{"formula": "stack of two identically oriented InSe monolayers with a lateral offset midway between those of AbbA BccB and AbbA CaaC", "case": "8 GPa out-of-plane compression, bottom-to-top site notation, anions capitalized", "xc": "optB86b-vdW", "remark": "not checked against measurements; sensitive to the choice of valence shells", "energy (enthalpy) relative to AbbA BccB stacking [meV per unit cell]": 114.71, "vertical separation between the closest atomic planes of neighboring layers [Å]": 2.487}